{"compound": "ZrTi6Sn2Si2", "space_group": "R3m", "method": "DFT-r2SCAN", "E_f [eV per atom]": -0.50}
{"compound": "MgCu2SiSe4", "space_group": "Pmn21", "system": "Ni substituting for Cu, 1 in 8", "method": "r²SCAN+rVV10", "cell spin magnetic moment [μ_B]": 1, "maximum local spin moment [μ_B]": 0.918}
{"compound": "LaTa2Ru3", "space_group": "P4/mmm", "method": "PET-OMAD-S (machine-learned potential)", "elastic stiffness constant C44 [GPa]": 31.38, "Poisson's ratio (Voigt–Reuss–Hill average)": 0.342, "longitudinal sound velocity v_l (polycrystalline) [km s⁻¹]": 4.431, "speed of sound (shear waves, polycrystal) [km s⁻¹]": 2.173, "Debye temperature from elastic wave velocities [K]": 279.8}
{"compound": "GeSi2Ti2V(010) surface", "space_group": "#65", "system": "4.3 Å film", "method": "DFT-PBEsol", "work function Φ [eV]": 3.84}
{"compound": "As3InRh4Sr2", "space_group": "#21", "method": "optB88-vdW", "D(E) averaged from about 0.4 eV below to about 0.4 eV above E_F [states/eV per atom]": 0.612}
{"compound": "ZrTiNi4", "space_group": "Cmmm", "method": "DFT-r2SCAN", "ρ [g/cm³]": 7.838, "mean distance to the closest neighbouring atom [Å]": 2.570, "average distance from Ti to its 10 nearest neighbors [Å]": 2.602, "average distance from Zr to its 10 nearest neighbors [Å]": 2.617}
{"compound": "Al5CuTi", "space_group": "#8", "method": "DFT-PBEsol", "a-axis length [Å]": 4.895, "unit-cell edge length b [Å]": 2.786, "c-axis length [Å]": 15.96, "ρ [g/cm³]": 3.776, "mean distance to the closest neighbouring atom [Å]": 2.711, "average distance from Cu to its 12 nearest neighbors [Å]": 2.727}
{"compound": "ordered NbAs0.5P0.5", "space_group": "#44", "method": "PET-OMat-S (machine-learned potential)", "remark": "without LO-TO splitting", "maximum zone-center phonon frequency (no LO-TO splitting) [1/cm]": 359}